{"formula": "RbKCd2As2", "sg": "P4mm", "case": "neutral K vacancy, 24-atom cell", "xc": "r²SCAN", "calculated max. energy gap near E_F [eV]": 0.711, "calculated HOMO-LUMO gap [eV]": 0.000}